First-principles data

When BaF2 (barium difluoride) in P63/mmc is calculated with r2SCAN+D3(BJ), the orientationally averaged effective hole mass (harmonic average) is 2.353 m_e and the median energy of optical excitations is 13.64 eV.

We ran GFN1-xTB (tight binding) on In4AlP5 in I-4m2 and found that its incompressibility is 69 GPa.